First-principles data

Compound	Space group	Functional	Result
monoclinic C$_{7}$H$_{7}$NO$_{2}$S	P2$_{1}$/c	r²SCAN+rVV10	mean Bader basin volume (C) 10.5 Å³; mean Bader basin volume (H) 5.9 Å³; mean Bader basin volume (O) 16.2 Å³; mean Bader basin volume (N) 7.0 Å³; mean Bader basin volume (S) 24.0 Å³
triclinic Ti$_{2}$ON$_{2}$	P1	r2SCAN	mean Bader basin volume (Ti) 7.4 Å³; mean Bader basin volume (O) 11.9 Å³; mean Bader basin volume (N) 12.9 Å³
TlPdPuS3	Cmcm	r2SCAN	mean Bader basin volume (Tl) 28.4 Å³; mean Bader basin volume (Pd) 18.1 Å³; mean Bader basin volume (Pu) 18.4 Å³; mean Bader basin volume (S) 25.2 Å³
orthorhombic Mo$_{5}$Nb$_{6}$Si	Immm	r2SCAN	mean Bader basin volume (Nb) 14.9 Å³; mean Bader basin volume (Mo) 18.1 Å³; mean Bader basin volume (Si) 18.4 Å³
Ni7Pd3	C2/m	r2SCAN	mean Bader basin volume (Ni) 10.8 Å³; mean Bader basin volume (Pd) 14.7 Å³
monoclinic TbLa$_{2}$Tl$_{3}$S$_{6}$	C2/m	r²SCAN+rVV10	mean Bader basin volume (Tl) 30.8 Å³; mean Bader basin volume (La) 21.2 Å³; mean Bader basin volume (Tb) 16.4 Å³; mean Bader basin volume (S) 30.5 Å³
trigonal RhCaSbO$_{6}$	P$\bar{3}$1c	r2SCAN	mean Bader basin volume (Ca) 12.3 Å³; mean Bader basin volume (Rh) 10.3 Å³; mean Bader basin volume (Sb) 9.2 Å³; mean Bader basin volume (O) 14.3 Å³
monoclinic Ga$_{4}$Rh$_{2}$Ba$_{3}$	C2/m	r2SCAN	mean Bader basin volume (Ba) 28.5 Å³; mean Bader basin volume (Rh) 24.9 Å³; mean Bader basin volume (Ga) 25.3 Å³
tetragonal AuCu$_{3}$Pd$_{2}$	P4/mmm	r2SCAN	mean Bader basin volume (Pd) 15.7 Å³; mean Bader basin volume (Cu) 10.8 Å³; mean Bader basin volume (Au) 17.8 Å³
cubic NpBiK$_{2}$O$_{6}$	Fm$\bar{3}$m	r2SCAN	mean Bader basin volume (K) 19.0 Å³; mean Bader basin volume (Bi) 17.0 Å³; mean Bader basin volume (Np) 13.1 Å³; mean Bader basin volume (O) 15.7 Å³
orthorhombic ordered Mg$_{0.5}$Hg$_{0.5}$S	Pna2$_{1}$	r2SCAN	mean Bader basin volume (Mg) 6.4 Å³; mean Bader basin volume (Hg) 25.0 Å³; mean Bader basin volume (S) 32.8 Å³
monoclinic SnAg$_{2}$Te$_{3}$	Cc	r²SCAN+rVV10	mean Bader basin volume (Ag) 25.3 Å³; mean Bader basin volume (Sn) 26.8 Å³; mean Bader basin volume (Te) 39.8 Å³